We ran transition-state theory on HSE06-D3(BJ)//r2SCAN+rVV10 with a CCSD(T) cluster correction on the reaction O-AlMeCl* + N2H4 → O-AlCl(NHNH2)* + CH4 (co-reactant's ligand exchange; following O-H* + AlMe2Cl → O-AlMeCl* + CH4; the grafted Al is bonded to one O and one OH of the surface) on α-cristobalite SiO2(101) with 4.9 single silanols per nm² (1.63 nm² cell) (remark: r2SCAN+rVV10 missed its lab check on barriers; a lower path may exist) and found that its log10 of the barrier-crossing rate in s⁻¹ per vacant site from the gas phase at 300 °C and 1 Torr is -1.1, its log10 of the barrier-crossing rate in s⁻¹ per vacant site from the gas phase at 400 °C and 1 Torr is -0.8, its lg(k/s⁻¹) for passage over the barrier from the adsorbed state at 100 °C is -7.2, its lg(k/s⁻¹) for passage over the barrier from the adsorbed state at 200 °C is -3.2, its lg(k/s⁻¹) for passage over the barrier from the adsorbed state at 300 °C is -0.6 and its lg(k/s⁻¹) for passage over the barrier from the adsorbed state at 400 °C is 1.2.